compound	space group	case	functional	remark	result
reaction Ti(N(CH3)2)2Cl* + AlH(CH3)2Cl* → Ti(N(CH3)2)2(CH3)Cl* + AlH(CH3)Cl* on Al-terminated γ-TiAl(110)	-	-	harmonic transition-state theory on rev-vdW-DF2	this method missed its lab check on barriers; a lower path, on which other bonds change too, may exist; the barrier may be far too high, as the path may not begin at the reactant's lowest pose	log10 of the backward rate constant in s⁻¹ (300 °C, per site at unit coverages) 0.7
quartz (SiO₂)	P3₂21	Mg at the Si position neighboring B at the Si position, charge -1, C1 symmetry, local vibrational mode: the 2nd highest of 4	HSE06 at r²SCAN's lattice	its lab check passed, but had no case like this	harmonic wavenumber 1386 cm-1
In dissolved interstitially in amorphous silicon nitride SiN:H with 20% H	-	Fermi level at the middle of the band gap	r²SCAN+rVV10 on r²SCAN geometries	not checked against measurements; the glass is a bond-switching model; the guest binds to a flaw of the glass in some cells	most stable charge state 1 e
aqueous oxidation of the Si-H bond of Si(OSiH3)3-H (a cluster model of silicon's native oxide) by peracetic acid	-	3 extra explicit H2O, [etchant] = 1 M, multistep oxidation pathway	r²SCAN-D4/SMD//B3LYP-D4	this method missed its lab check; the change with temperature is unreliable	log10 of the Eyring rate per bond in s⁻¹ (80 °C, 1 mol/L of etchant) 1.8
MoSi₂	I4/mmm	freestanding [110]-oriented nanowire, 0.95 nm in diameter,, Mo₈Si₁₆ per period, 24 atoms in total	r2SCAN	partly reconstructed from the ideal cut; magnetic here, unlike the bulk, perhaps spuriously	mean change in bond length on relaxing from the ideal cut -0.8 %; largest distance between nuclei across the wire 8.5 Å
SiO₂/4H-SiC (polar faces, model 3)	-	added F atom (bonded to 1 C at 1.43 Å; 0.6 Å into the amorphous SiO2 from the interface at the C face (000-1) of 4H-SiC) at a C dangling bond (backed by three Si) with added F (charge -2; 0.1 Å into the 4H-SiC from the interface at the C face (000-1) of 4H-SiC) in a stack	PBEsol ΔSCF on HSE06 geometries	atoms' shifts narrowly missed their lab check; one small model of the interface	core-level F 1s binding energy (from the valence band maximum of 4H-SiC, calibrated to one measured line) 683.80 eV
fluorine-passivated Si(100)-2×1 surface with one fluorine atom on each dimer atom	-	etch step F2(g) → F (on a further Si and a further Si) + F (on the site's own Si), with the surface's Si-Si parted (the first reaction of F2 near the Si-Si dimer bond of (*Si)2(*SiF)SiF; biaxially strained by +2%), 1.23 nm² surface cell	r²SCAN+rVV10	its k-points omit Γ, so the gap may be too wide	highest occupied level of the slab (before the step, relative to vacuum) -6.90 eV; lowest unoccupied level of the slab (before the step, relative to vacuum) -5.51 eV
Mo monomer at a close-packed step on Ta(110)	-	-	transition-state theory on r²SCAN+rVV10 with PBEsol's prefactor	this method missed its lab check on barriers; the program warned about an electronic state; the slab's magnetism may be an artefact; the prefactor is assumed, and may be tenfold off	rate per path of descending the step by exchange (25 °C) 3.6e+06 s⁻¹; rate per path of descending the step by exchange (100 °C) 5.3e+07 s⁻¹; rate per path of descending the step by exchange (250 °C) 1.1e+09 s⁻¹; rate per path of descending the step by exchange (400 °C) 6.1e+09 s⁻¹